DFT results

HSE06 hybrid DFT predicts that the (100) surface of TiPdAu [I4mm] (8.3 Å film) (remark: doubtful: it includes the strain energy of another functional's geometry) has a surface formation energy of 2.24 J/m2. PET-OMat-S (machine-learned potential) gives the (101) surface of Hf5MnFe4 [P4/mmm] (12.2 Å film) a surface formation energy of 2.52 J/m2. HISS predicts that the (10-10) surface of TaNiSi [P-62m] (15.9 Å film) (remark: doubtful: it includes the strain energy of another functional's geometry) has a surface formation energy of 3.07 J/m2. DFT (PBEsol) predicts that a (10-11)-oriented In3Se2 surface [R-3m, #166] (film thickness 7.0 Å) has a surface formation energy of 0.54 J/m2. r2SCAN meta-GGA predicts that a (100)-oriented Hf3NbCN2 surface [I4mm, #107] (film thickness 11.2 Å) has a surface formation energy of 1.69 J/m2. PBEsol+D3(BJ) gives a (11-20)-oriented CdZn4S2Te3 surface [R3m, #160] (film thickness 6.2 Å) (remark: doubtful: it includes the strain energy of another functional's geometry) a surface formation energy of 0.63 J/m2. MACE-MPA-0 (machine-learned potential) gives a (110)-oriented Li4IrO5 surface [I4/m, #87] (film thickness 9.4 Å) a surface formation energy of 0.60 J/m2. DFT-LDA predicts that a (001)-oriented Zr3Cu4Al2 surface [C2/m, #12] (film thickness 14.1 Å) (remark: doubtful: it includes the strain energy of another functional's geometry) has a surface formation energy of 1.74 J/m2. PET-OMat-S (machine-learned potential) predicts that a (001)-oriented La2PdAs surface [Cmcm, #63] (film thickness 6.5 Å) has a surface formation energy of 0.97 J/m2. HISS gives the (101) surface of CaV2Ga4 [I4/mmm] (12.1 Å film) (remark: doubtful: it includes the strain energy of another functional's geometry) a surface formation energy of 1.71 J/m2. rev-vdW-DF2 gives a (100)-oriented Pd2SeS3 surface [P21, #4] (film thickness 11.5 Å) a surface formation energy of 0.75 J/m2. r2SCAN meta-GGA predicts that a (0001)-oriented ScPt2Zn2Ga2 surface [R-3m, #166] (film thickness 20.7 Å) has a surface formation energy of 1.31 J/m2. PET-OMat-S (machine-learned potential) predicts that a (100)-oriented U2Ni2In surface [P4/mbm, #127] (film thickness 11.2 Å) has a surface formation energy of 1.43 J/m2. DFT (PBEsol) gives a (010)-oriented Ba2SeTe surface [Pmmn, #59] (film thickness 6.8 Å) a surface formation energy of 0.28 J/m2. MACE-MPA-0 (machine-learned potential) predicts that a (100)-oriented CoIn2 surface [Fddd, #70] (film thickness 7.7 Å) has a surface formation energy of 0.91 J/m2. HSE06 hybrid DFT gives the (10-10) surface of Ti3Co2Al3 [P-62m] (5.8 Å film) (remark: doubtful: it includes the strain energy of another functional's geometry) a surface formation energy of 2.57 J/m2.